MnCrVTi (space group F4̄3m), (110) face, 8.2 Å thick layer by DFT-r2SCAN => E_surf 2.86 J/m²
SrCaTe4 (space group P4/nbm), (100) surface, 6.8 Å film by N12 => E_surf 0.33 J/m²
V₂Ta (space group P6₃/mmc), (101̄0) face, 13.1 Å thick layer by BEEF-vdW (remark: doubtful: it includes the strain energy of another functional's geometry) => E_surf 2.86 J/m²
NaLi2AgI4 (space group I-42m), (100) surface, 16.5 Å film by PET-MAD-S 1.6+D3(BJ) (machine-learned potential) => E_surf 0.40 J/m²
Cd₂MgSSe₂ (space group Cmc2₁), (100) face, 12.6 Å thick layer by MACE-MPA-0+D3(BJ) (machine-learned potential) => E_surf 0.43 J/m²
Ag5Al2 (space group R-3m), (10-11) surface, 12.5 Å film by N12 (remark: doubtful: it includes the strain energy of another functional's geometry) => E_surf 1.03 J/m²
SnCoTi (space group Pnma), (010) face, 8.1 Å thick layer by DFT-r2SCAN => E_surf 1.81 J/m²
ordered Sc₀.₇₅Al₀.₂₅N (space group Pmmn), (010) face, 11.1 Å thick layer by DFT-PBEsol => E_surf 1.24 J/m²